Computed values

Formula & Space group & Functional & Free-carrier plasma frequency [eV] & rms electron group velocity at E$_F$ [×10⁵ m/s] & ρ$_0$ × λ [×10⁻¹⁶ Ω m²] & Smallest principal plasma frequency [eV] & Largest intraband plasma frequency [eV] & Best-axis ρλ [×10⁻¹⁶ Ω m²] \\
\hline
BaSr3Pt2 & C2/m & r²SCAN+rVV10 & 2.37 & 4.63 & 42.7 & 2.20 & 2.56 & 38.8 \\